Simulation summary

H-terminated Si(100)-(2×1), one H per surface dimer atom, bis(ethylbenzene)molybdenum adsorbed, 1.18 nm² cell / rev-vdW-DF2//r2SCAN+rVV10 (remark: not checked against measurements; a structure isn't fully relaxed; an electron probably moves on adsorption; crowded by its periodic images) / energy change on adsorption of the intact molecule (negative if bound) -0.72 eV
hydrogen interstitial (H_i) in a-In-Ga-Zn-O with In:Ga:Zn = 2:2:1 / DD-PBE0 (remark: a learned potential made the glass; the activation energy is too high, to judge by measurements) / σ(E<sub>m</sub>) for long-range migration from the deepest site, over samples, q = +1 0.12 eV